Compound & Symmetry & Case & Theory & Remark & Result \\
\hline
orthorhombic HfTi2C & Cmmm, orthorhombic & - & TASK & - & average DOS within approximately ±0.2 eV of the Fermi level 0.633 states/eV per atom; average Fermi velocity 3.412 10⁵ m/s \\
Sc3Mn2PtGe3 & Amm2 & spins ferromagnetic & vdW-DF2 & - & average DOS within approximately ±0.2 eV of the Fermi level 0.816 states/eV per atom; degree of spin polarisation around EF -29.42 %; largest local spin magnetic moment μ_spin 2.530 Bohr magnetons \\
Li2TaBiSe6 & R-3 & - & GGA-PBEsol & doubtful & average DOS within approximately ±0.2 eV of the Fermi level 0.703 states/eV per atom \\
monoclinic Ga2Al2N3P & Cm, monoclinic & under uniaxial strain of +2% in the [001] direction, other dimensions fixed & optB88-vdW & - & average DOS within approximately ±0.2 eV of the Fermi level 0.039 states/eV per atom \\